[r2SCAN+rVV10] α-cristobalite SiO2(101) slab bearing 4.9 single silanols (≡Si-OH) per square nanometer of surface, band of the antisymmetric Hf-O stretch of OH bonded to Hf (one mode per cell) at the reacting site before the step Hf-O-H* + Ti(OMe)4 → Hf-O-Ti(OMe)3* + MeOH (earlier: HfCl4 binds at O-H and loses Cl as HCl, then H2O replaces the grafted group's Cl with OH, releasing HCl (three times)), 1.6 nm² surface cell (remark: such values missed their lab check in r2SCAN+rVV10; less sure, as it couples to atoms that were held): band position (harmonic approximation) = 552 1/cm, harmonic frequency with H replaced by D = 535 1/cm